formula  symmetry  functional  volume per atom [Å³ per atom]
NiTiC  No. 189  MS1  10
Sn2Zn2As3Sb  No. 5  PET-MAD-S 1.6 (machine-learned potential)  27
Na2KRbS2  No. 99  DFT (r2SCAN)  27
Y2ScInN4  Pmmm  MACE-MPA-0+D3(BJ) (machine-learned potential)  13
MoW3  No. 225  EAM (force field)  16
Au2MgSiTe4  No. 121  PBE0  30
RhTa  No. 129  DFT (r2SCAN)  16
GaPtW6  No. 200  DFT (r2SCAN)  16